Simulation summary

## GeHf3N (space group Cmcm, #63)
r²SCAN results
L*: 74
a* coordinate in CIELAB color space: 0.00
colour coordinate b*: 4
C*: 4